Calculated properties

Within revPBE, YScGaN3 (yttrium scandium gallium nitride) in Cm (+4.5% (001) biaxial strain) is found to have a calculated band gap of 0.8 eV. A freestanding sheet of NbReS4 (niobium rhenium sulfide) (under an in-plane biaxial strain of +1.6%) was studied in PBE, where its calculated direct gap E_g,dir equals 1.403 eV.